crystal	symmetry	case	functional	remark	result
SiMe3(NMe2) adsorbed on hydroxylated monoclinic ZrO2(-111), with 2.3 terminal OH, 2.3 bridging OH and 2.3 H2O per nm²	-	non-dissociative adsorption, θ = 0.75 nm⁻²	r²SCAN+rVV10	not checked against measurements	adsorption energy (negative if bound) -0.85 eV
hexagonal zinc monoxide (ZnO)	P6₃mc	vacancy on the Zn sublattice at a threading edge dislocation (Burgers vector a), Burgers vector 1/3⟨11-20⟩, line along [0001], glide plane (1-100), core structure: 8 ring, one defect per 10.4 Å of line	HSE06 on r²SCAN geometries	the same calculation in r2SCAN missed its lab check in Si; the core shifts or is rebuilt, so it depends on the defects' spacing	defect–dislocation interaction energy, attraction counted as positive, Fermi energy 0.21 eV above the valence band edge 2.71 eV; defect–dislocation interaction energy, attraction counted as positive, Fermi energy 2.45 eV above the valence band edge 2.18 eV
β-carborundum	-	chromium on the silicon site, q = +1, S = 1/2, n_def = 1 × 10²⁰ cm⁻³, T = 300 K, RTA solution, no scattering by free electrons or holes	r²SCAN + T-matrix and Boltzmann transport	this method missed its lab check on dopants that give free carriers; the defect's scattering is probably a little low; leaves out scattering by the defect's spin or reorientation; may not be converged in the phonon mesh	phonon frequency at 50% cumulative lattice thermal conductivity 3.0 THz; phonon mean free path Λ corresponding to a normalized cumulative thermal conductivity of 50% 1100 nm
OH/H-terminated Si₀.₅Ge₀.₅(100) (OH on Si and H on Ge in each dimer, alternating sides of the row)	-	etch step (*GeH)(*Si)2Si(OH) + H2O(g) + H2O(g) → (*Si)2Si(OH)2 + *GeH2 + H2O(g) (H2O breaking the Si-Ge dimer bond, with a second H2O as the proton's relay), reacting Si initially bonded to O (1.66 Å), Si (2.35 Å), Si (2.36 Å) and Ge (2.47 Å), breaking the 2.47 Å bond, cell area 1.22 nm²	r²SCAN+rVV10	its k-points omit Γ, so the gap may be too wide; one random arrangement of the alloy	highest occupied level of the slab relative to the vacuum level before reaction -4.72 eV; lowest unoccupied level of the slab relative to the vacuum level before reaction -3.23 eV; highest occupied energy level of the slab relative to vacuum after the reaction step and removal of any gaseous product -4.82 eV
amorphous multicomponent oxide with In, Ga and Zn cations in a mole ratio of 1:1:4	-	O atom (bonded to 1 In and 2 Zn; to 2 In and 2 Zn without the defect; 2.81 Å from the defect) at an O vacancy holding two H (charge +2; as one H on metal and a hydroxyl; the missing O was bonded to 2 In and 2 Zn; nearest metals In at 1.9 Å, Zn at 2.1 Å, Zn at 2.2 Å, Ga at 3.1 Å and In at 3.2 Å)	LAK on r²SCAN geometries	such values missed their lab check; a learned potential made the glass	¹⁷O quadrupolar coupling constant C_Q 3.52 MHz
cubic zirconium(IV) carbide (ZrC)	Fm3̄m	under [111] uniaxial tensile stress	PBEsol	-	tensile stress (true) at 15% extension 51.3 GPa
the reaction Ir(MeCp)(cod)* → Ir(MeCp)* + cod* on Ir(211)	-	cod: 1,5-cyclooctadiene	RPBE//rev-vdW-DF2	an adsorbate's ring lies on the surface, and has nearly left its metal; DFT didn't follow the whole path; an earlier saddle may be higher	Ea from the adsorbed reactant 0.85 eV
a-In-Ga-O (cation ratio In:Ga = 1:5)	-	Ga atom (bonded to 4 O at 1.81 to 1.84 Å), quenched structure 6, no defects	r2SCAN	such values missed their lab check; a learned potential made the glass	⁷¹Ga quadrupolar coupling constant C_Q -6.9 MHz; quadrupole asymmetry parameter η 0.36
amorphous MgAl2O4	-	reaction Mg-O + HF → Mg-F + H-O of one molecule with one Mg-O bond, at one 1.96 Å bond picked for a low transition state, with the attacked Mg bonded to 5 O, and the leaving O to 2 Al and 1 Mg at angles of 109° and 133° to the bond	r²SCAN+rVV10	a learned potential made the glass; other bonds change too	zero-point energy correction to the pre-reaction complex energy (relative to the free gas and the empty glass) 0.06 eV
tetragonal pentatungsten trisilicide (W₅Si₃)	I4/mcm	W₅Si₃-type, (010)[001] shear, other stress components relaxed	r2SCAN	-	bond distance r_W–Si (bond with the largest elongation, shear strain 0%) 2.823 angstrom; bond distance r_W–Si (bond with the largest elongation, shear strain 1.4%) 2.844 angstrom; bond distance r_W–Si (bond with the largest elongation, shear strain 3.5%) 2.876 angstrom; bond distance r_W–Si (bond with the largest elongation, shear strain 7%) 2.930 angstrom; bond distance r_W–Si (bond with the largest elongation, shear strain 10.5%) 2.986 angstrom; bond distance r_W–Si (bond with the largest elongation, shear strain 14%) 3.048 angstrom
chlorinated rutile TiO2(110), with 2.6 terminal Cl and 2.6 bridging Cl per nm²	-	C atom (bonded to 3 H and C) of intact adsorbed EtSH, adsorbed at an areal density of 0.87/nm²	HSE06 ΔSCF on r²SCAN+rVV10 geometries	its lab check passed, but had no case like this	C 1s core ionization energy (relative to the vacuum level of the surface with no adsorbate, calibrated using one experimental peak) 290.73 eV
TiSi₂O₆ in the amorphous state	-	one triplet O2 molecule, most favorable site in one cell, center to nearest glass atom 2.61 Å before insertion, shortest contact after insertion 2.57 Å for O–Ti	PBE0-D3(BJ) on r²SCAN+rVV10 geometries	not checked against measurements; a learned potential made the glass; the search can miss sites where the gas takes an electron or reacts	E_sol (vs. free gas, < 0 if bound) -0.04 eV